DFT results

1. As3Ga7N3Sb [R3]: DFT-HSE06 mass density 5.896 g/cc, average nearest-neighbor distance ⟨dNN⟩ 2.151 Å, unit-cell edge length a 9.712 Å, cell parameter along the c axis 9.067 Å, mean bond length at the As site for 4-fold coordination 2.443 Å, mean bond length at the Sb site for 4-fold coordination 2.561 Å
2. Ag8AuIn3 [P3m1], cadmium substituting for silver (Cd_Ag) (site 7 of 8), sublattice concentration 1/32: SOGGA11 (remark: doubtful) DOS within ~0.4 eV of EF 0.242 states/eV per atom